First-principles data

wurtzite CoO(0001) with 5.7 bridging OH per nm², modelling native cobalt oxide, versus amorphous SiO2 with 4.1 OH per nm², initial uptake of (cyclopentadienyl)tris(dimethylamido)hafnium with no inhibitor, at 10 Pa precursor | transition-state theory on HSE06-D3(BJ)//r2SCAN+rVV10 (no better than guessing on published processes) (remark: r2SCAN+rVV10 missed its lab check on sticking probabilities; first steps on ideal surfaces, not a film's selectivity; one patch of a glass that a learned potential made; the slab has a lower form; this approach missed its lab check on selectivity; uptake on oxidised Co may be too high) | log10(rate on oxidised Co / rate on SiO2) at 150 °C 0.0 | log10(rate on oxidised Co / rate on SiO2) at 250 °C 0.0 | log10(rate on oxidised Co / rate on SiO2) at 350 °C 0.0